Ag2 Cu4 Ga1 Sn1 in Amm2, +1% (010) biaxial strain; DFT (r2SCAN); atomic volume 14.8 Å³ per atom